(101)-oriented alpha-cristobalite SiO2 with 4.9 Q3 Si-OH surface sites per nm², band of the bend of CH bonded to two C and Hf (mixed with the C-C stretch of CH bonded to two C and Hf; the 4th highest in wavenumber of 6 such; 2 modes per cell) at the reacting site before the step O-Hf(C5H5)(NMe2)(OH)* + H2O → O-Hf(C5H5)(OH)2* + HNMe2 (earlier: HfCp(NMe2)3 binds at O-H and loses NMe2 as HNMe2, then H2O replaces the grafted group's NMe2 with OH, releasing HNMe2), lateral cell size 1.6 nm²; r2SCAN+rVV10 (remark: not checked against measurements); per-cell infrared absorption intensity for light polarized normal to the surface: 90 km/mol